HSE06 hybrid DFT run on ZnGeAs2 (I-42d) finished: computed E_g^SOC = 1.05 eV; vs experimental value: band gap 1.15 eV
HSE06 hybrid DFT run on hexagonal InN (P63mc) finished: computed E_g^SOC = 0.69 eV; vs experimental value: InN (wurtzite, P63mc): band gap 0.7 eV (298 K, approximate)
HSE06 hybrid DFT run on cubic CuBr (F-43m) finished: computed E_g^SOC = 2.19 eV; vs experimental value: band gap 2.94 eV (cubic, 293 K)
r²SCAN+rVV10 run on tetragonal InGaP2 (P-4m2) finished: computed E_g^SOC = 1.36 eV; vs experimental value: InGaP2 (phase not stated): band gap 1.8 eV
dielectric-dependent hybrid r²SCAN run on cubic ZnTe (F-43m) finished: computed E_g^SOC = 2.33 eV; vs experimental value: band gap 2.26 eV (bulk)